Simulation summary

Calculations on a (11-20) film of Ba2AuCu (about 9 Å thick, with Pt for the outermost Au) with r2SCAN yield a workfunction of 2.53 eV.